Simulation summary

Compound & Symmetry & Case & Theory & Remark & Result \\
\hline
CoMnBaP$_2$ & - & thin film exposing the (100) face, about 8 Å thick & DFT-PBEsol & - & density of states within about 0.2 eV of the Fermi level 0.654 states/eV per atom; spin polarisation near the Fermi level -40.37 %; largest spin moment on one atom 2.732 μB \\
CaCu4Zn2 & I4/mmm & (101) surface, 3.9 Å film & DFT-r2SCAN & doubtful: the k-mesh, or the interpolation on it, may be too coarse & density of states within about 0.2 eV of the Fermi level 0.312 states/eV per atom \\
ZrOsAs & P-62m & - & r²SCAN+SOC & - & density of states within about 0.2 eV of the Fermi level 0.551 states/eV per atom \\
ZnRu$_5$Nb$_4$ & #123 & (110) face, 4.4 Å film & DFT-r2SCAN & doubtful & density of states within about 0.2 eV of the Fermi level 0.789 states/eV per atom \\
AlCo$_2$Ti$_2$ & #127 & (100) face, 6.8 Å film & DFT-PBEsol & - & density of states within about 0.2 eV of the Fermi level 1.052 states/eV per atom \\
V5Ir & Cmmm & (100) surface, 6.4 Å film & DFT-r2SCAN & - & density of states within about 0.2 eV of the Fermi level 0.969 states/eV per atom \\
Nb2CN & P63/mmc & - & DFT-r2SCAN & - & density of states within about 0.2 eV of the Fermi level 0.355 states/eV per atom \\
Hf2Co2In & P4/mbm & (100) surface, 10.6 Å film & r²SCAN+rVV10 & - & density of states within about 0.2 eV of the Fermi level 0.632 states/eV per atom \\
Y2Ni2Se & R-3m & - & DFT-PBEsol & - & density of states within about 0.2 eV of the Fermi level 0.841 states/eV per atom; spin polarisation near the Fermi level -11.95 %; shear modulus (Hill average) 36.55 GPa; Young's modulus (Hill average) 97.11 GPa; elastic constant C11 151.9 GPa; elastic constant C12 80.31 GPa \\
Bi$_4$Y$_5$Te & #87 & (100) face, 9.8 Å film & DFT-HSE06 & doubtful & density of states within about 0.2 eV of the Fermi level 0.302 states/eV per atom \\
Rh$_8$Ti & - & thin film exposing the (110) face, about 11 Å thick ({100} on the underlying cubic axes), with Pd for the outermost Rh & N12 & - & density of states within about 0.2 eV of the Fermi level 1.130 states/eV per atom \\
CuTa$_5$ & #12 & (110) face, 6.4 Å film & HSE12s & - & density of states within about 0.2 eV of the Fermi level 0.802 states/eV per atom \\
Cu$_9$NiPt$_2$ & #164 & (0001) face, 18.8 Å film & DFT (LDA) & - & density of states within about 0.2 eV of the Fermi level 0.460 states/eV per atom \\
Ni$_2$B & #225 & (111) face, 8.3 Å film & DFT-PBEsol & - & density of states within about 0.2 eV of the Fermi level 0.375 states/eV per atom \\
PdV & #129 & (100) face, 13.8 Å film & DFT-PBEsol & - & density of states within about 0.2 eV of the Fermi level 1.180 states/eV per atom \\
NbTi$_4$N$_4$ & #87 & - & DFT-r2SCAN & - & density of states within about 0.2 eV of the Fermi level 0.445 states/eV per atom \\
Ni$_4$La$_3$Si$_2$ & #12 & (010) face, 4.0 Å film & r²SCAN+rVV10 & - & density of states within about 0.2 eV of the Fermi level 0.693 states/eV per atom \\
PtCeSi & #109 & (100) face, 6.1 Å film & DFT-PBEsol & - & density of states within about 0.2 eV of the Fermi level 2.954 states/eV per atom \\
MoV$_2$ & - & thin film exposing the (110) face, about 11 Å thick & BEEF-vdW & - & density of states within about 0.2 eV of the Fermi level 1.073 states/eV per atom \\
NiZrB$_4$ & #65 & (010) face, 9.1 Å film & DFT-r2SCAN & - & density of states within about 0.2 eV of the Fermi level 0.231 states/eV per atom \\
D019 AlNi$_3$ & - & (10$\bar{1}$0) face, 8.7 Å film & DFT-HSE06 & - & density of states within about 0.2 eV of the Fermi level 0.358 states/eV per atom; spin polarisation near the Fermi level -6.55 %; largest spin moment on one atom 1.001 μB \\
CaMgY2 & - & (110) film, about 8 Å thick (on the ordered crystal's own axes), with Sr for the outermost Ca & DFT-HSE06 & - & density of states within about 0.2 eV of the Fermi level 1.008 states/eV per atom \\
BiPdYb & #216 & (110) face, 11.7 Å film & DFT-HSE06 & doubtful & density of states within about 0.2 eV of the Fermi level 0.559 states/eV per atom \\
CoNbTa & #69 & (110) face, 4.3 Å film & r²SCAN+rVV10 & - & density of states within about 0.2 eV of the Fermi level 1.185 states/eV per atom \\
AlIn$_2$ & #15 & (001) face, 11.1 Å film & MGGAC & doubtful & density of states within about 0.2 eV of the Fermi level 0.460 states/eV per atom \\
Y$_2$LaMg$_5$ & #139 & - & DFT-HSE06 & - & density of states within about 0.2 eV of the Fermi level 0.559 states/eV per atom \\
Ti3WRu2 & P4/mmm & (110) surface, 8.7 Å film & r²SCAN+SOC & - & density of states within about 0.2 eV of the Fermi level 0.965 states/eV per atom \\
Hf3NiGe2 & Pnma & (100) surface, 10.6 Å film & DFT-r2SCAN & - & density of states within about 0.2 eV of the Fermi level 0.615 states/eV per atom \\
WTa$_2$ & - & thin film exposing the (110) face, about 9 Å thick ({611} on the underlying cubic axes) & DFT (LDA) & - & density of states within about 0.2 eV of the Fermi level 0.976 states/eV per atom \\
Sn$_2$Al$_3$RhLa$_3$ & #189 & (10$\bar{1}$0) face, 19.3 Å film & DFT-PBEsol & - & density of states within about 0.2 eV of the Fermi level 0.540 states/eV per atom \\
Al$_5$Co & #164 & (10$\bar{1}$0) face, 4.9 Å film & LDA+SOC & - & density of states within about 0.2 eV of the Fermi level 0.629 states/eV per atom; largest spin moment on one atom 0.438 μB; largest orbital moment on one atom, in size 0.029 μB \\
NbRhCoGa & F-43m & (110) surface, 4.3 Å film & DFT-PBEsol & - & density of states within about 0.2 eV of the Fermi level 1.127 states/eV per atom; largest spin moment on one atom 0.000 μB \\